Simulation summary

crystal	space group	system	functional	result
Rh5Al3	Cmmm	-	PBEsol	Debye temperature from elastic constants 428.4 K
C6H16O14	P-1	at 4 GPa	r²SCAN+D3(BJ)	electron effective mass 0.68 mₑ
CdB2O4 (cadmium metaborate)	I4/m	-	TASK	mh* (harmonic average over directions) 1.981 mₑ
Cu4Ag2Al9	C2/m	-	WC	theoretical band-gap energy 0.00 eV